Ag₁₂CuAu in Cmmm
functional: WC
electronic density of states near the Fermi level (within about 0.4 eV): 0.262 states/eV per atom

ZrTiWTe₆ in P312
functional: HSE06
remark: doubtful: it includes the strain energy of another functional's geometry
heat of formation: -0.54 eV per atom

MgAl2O4 in Cmcm, Cd substituting for Mg, 1 in 6
functional: HSE06
theoretical largest energy gap near the Fermi level: 6.298 eV
theoretical electronic gap between occupied and empty levels: 6.298 eV

Hf3InN in Cmcm, neutral Hf vacancy (15-fold site), 30-atom cell, from the pure elements
functional: PET-OMAD-S (machine-learned potential)
formation enthalpy: 2.74 eV